Formula	Space group	Theory	Result
TiMn₄Ga	C2/m, no. 12	r2SCAN meta-GGA	Ti 3d PDOS at E_F (states/eV/Ti atom) 1.36; Mn 3d PDOS at E_F (states/eV/Mn atom) 0.51; Ga 4s PDOS at E_F (states/eV/Ga atom) 0.038; Ga 4p PDOS at E_F (states/eV/Ga atom) 0.34
Y₆Rh₂AsTe₃	C2/m, no. 12	r²SCAN+rVV10	Y 4d PDOS at E_F (states/eV/Y atom) 0.79; Rh 4d PDOS at E_F (states/eV/Rh atom) 0.14; As 4s PDOS at E_F (states/eV/As atom) 0.007; As 4p PDOS at E_F (states/eV/As atom) 0.17; Te 5s PDOS at E_F (states/eV/Te atom) 0.011; Te 5p PDOS at E_F (states/eV/Te atom) 0.10
CoMnS4	P21/c	r2SCAN meta-GGA	Co 3d PDOS at E_F (states/eV/Co atom) 0.32; Mn 3d PDOS at E_F (states/eV/Mn atom) 0.35; S 3p PDOS at E_F (states/eV/S atom) 0.094
Zr₃Ir₂	P-3m1, no. 164	r2SCAN meta-GGA	Zr 4d PDOS at E_F (states/eV/Zr atom) 0.66; Ir 5d PDOS at E_F (states/eV/Ir atom) 0.22
La2RhIr4B4	Fmmm	r2SCAN meta-GGA	La 5d PDOS at E_F (states/eV/La atom) 0.49; La 4f PDOS at E_F (states/eV/La atom) 0.087; Rh 4d PDOS at E_F (states/eV/Rh atom) 0.44; Ir 5d PDOS at E_F (states/eV/Ir atom) 0.19; B 2p PDOS at E_F (states/eV/B atom) 0.12
MgHfZn₁₇	R3m, no. 160	r2SCAN meta-GGA	Hf 5d PDOS at E_F (states/eV/Hf atom) 0.71; Zn 3d PDOS at E_F (states/eV/Zn atom) 0.006
NdIrP	I4₁md, no. 109	r2SCAN meta-GGA	Nd 5d PDOS at E_F (states/eV/Nd atom) 0.53; Ir 5d PDOS at E_F (states/eV/Ir atom) 0.57; P 3p PDOS at E_F (states/eV/P atom) 0.37
HfPdPt	P-3m1, no. 164	r2SCAN meta-GGA	Hf 5d PDOS at E_F (states/eV/Hf atom) 0.73; Pd 4d PDOS at E_F (states/eV/Pd atom) 0.28; Pt 5d PDOS at E_F (states/eV/Pt atom) 0.14
LaIr₂GeP	P4/nmm, no. 129	r2SCAN meta-GGA	La 5d PDOS at E_F (states/eV/La atom) 0.56; La 4f PDOS at E_F (states/eV/La atom) 0.085; Ir 5d PDOS at E_F (states/eV/Ir atom) 0.36; Ge 4s PDOS at E_F (states/eV/Ge atom) 0.066; Ge 4p PDOS at E_F (states/eV/Ge atom) 0.23; P 3p PDOS at E_F (states/eV/P atom) 0.26
CaPd3	I4/mmm	r2SCAN meta-GGA	Ca 3d PDOS at E_F (states/eV/Ca atom) 0.11; Pd 4d PDOS at E_F (states/eV/Pd atom) 0.73
Ti2MnPt	P4/mmm	r2SCAN meta-GGA	Ti 3d PDOS at E_F (states/eV/Ti atom) 0.91; Mn 3d PDOS at E_F (states/eV/Mn atom) 0.72; Pt 5d PDOS at E_F (states/eV/Pt atom) 0.33
La₂Cu₂As₃O	P2₁/m, no. 11	r2SCAN meta-GGA	La 5d PDOS at E_F (states/eV/La atom) 0.25; La 4f PDOS at E_F (states/eV/La atom) 0.089; Cu 3d PDOS at E_F (states/eV/Cu atom) 0.37; As 4s PDOS at E_F (states/eV/As atom) 0.018; As 4p PDOS at E_F (states/eV/As atom) 0.69; O 2p PDOS at E_F (states/eV/O atom) 0.065
PdBi₂	Fm-3m, no. 225	r²SCAN+rVV10	Pd 4d PDOS at E_F (states/eV/Pd atom) 0.18; Bi 6s PDOS at E_F (states/eV/Bi atom) 0.054; Bi 6p PDOS at E_F (states/eV/Bi atom) 0.33
MgRu₂Si	Cmcm, no. 63	r2SCAN meta-GGA	Ru 4d PDOS at E_F (states/eV/Ru atom) 0.59; Si 3p PDOS at E_F (states/eV/Si atom) 0.13
Sr₂Pd₃Sb	R-3m, no. 166	r2SCAN meta-GGA	Sr 4d PDOS at E_F (states/eV/Sr atom) 0.38; Pd 4d PDOS at E_F (states/eV/Pd atom) 0.19; Sb 5s PDOS at E_F (states/eV/Sb atom) 0.079; Sb 5p PDOS at E_F (states/eV/Sb atom) 0.24
BiSbTe₂	P3m1, no. 156	r²SCAN+rVV10	Bi 6s PDOS at E_F (states/eV/Bi atom) 0.001; Bi 6p PDOS at E_F (states/eV/Bi atom) 0.005; Sb 5s PDOS at E_F (states/eV/Sb atom) 0.001; Sb 5p PDOS at E_F (states/eV/Sb atom) 0.010; Te 5s PDOS at E_F (states/eV/Te atom) 0.001; Te 5p PDOS at E_F (states/eV/Te atom) 0.003
MnCo5	P4/mmm	r2SCAN meta-GGA	Mn 3d PDOS at E_F (states/eV/Mn atom) 0.33; Co 3d PDOS at E_F (states/eV/Co atom) 0.95
Fe₂CoPdN	P4/mmm, no. 123	r2SCAN meta-GGA	Fe 3d PDOS at E_F (states/eV/Fe atom) 0.78; Co 3d PDOS at E_F (states/eV/Co atom) 0.54; Pd 4d PDOS at E_F (states/eV/Pd atom) 0.22; N 2p PDOS at E_F (states/eV/N atom) 0.15
Mg₄Cu₃Au	P4/mmm, no. 123	r2SCAN meta-GGA	Cu 3d PDOS at E_F (states/eV/Cu atom) 0.054; Au 5d PDOS at E_F (states/eV/Au atom) 0.042
Zr₂S	Pnnm, no. 58	r2SCAN meta-GGA	Zr 4d PDOS at E_F (states/eV/Zr atom) 0.72; S 3p PDOS at E_F (states/eV/S atom) 0.051
Ag5Zn8	I-43m	r2SCAN meta-GGA	Ag 4d PDOS at E_F (states/eV/Ag atom) 0.018; Zn 3d PDOS at E_F (states/eV/Zn atom) 0.002
Hf₂Rh₅Pt	Pbam, no. 55	r2SCAN meta-GGA	Hf 5d PDOS at E_F (states/eV/Hf atom) 0.34; Rh 4d PDOS at E_F (states/eV/Rh atom) 0.60; Pt 5d PDOS at E_F (states/eV/Pt atom) 0.31
YSc₃Mg₃	P6₃/m, no. 176	r2SCAN meta-GGA	Y 4d PDOS at E_F (states/eV/Y atom) 1.22; Sc 3d PDOS at E_F (states/eV/Sc atom) 1.10
Y4AlAt5	C2/m	r²SCAN+rVV10	Y 4d PDOS at E_F (states/eV/Y atom) 0.88; Al 3p PDOS at E_F (states/eV/Al atom) 0.15; At 6p PDOS at E_F (states/eV/At atom) 0.041